When LaSc2ZnN (P4/mmm) is calculated with PBEsol+U+D3(BJ) (remark: without LO-TO splitting), the maximum zone-center phonon frequency (no LO-TO splitting) is 456 cm⁻¹.